Calculated properties

crystal & symmetry & system & theory & result \\
\hline
Zn2Ge3O8 & P63mc & (11-20) surface & r²SCAN+U & γ$_{surf}$ 1.1 J/m² \\
double perovskite barium lutetium tantalate & - & - & HSE06 hybrid DFT & calculated E$_g$ (direct) 5.07 eV; calculated band gap with SOC 4.99 eV; crystal density 8.19 g/cc; decomposition energy ΔE$_d$ (compound minus competing phases) -75 meV/atom \\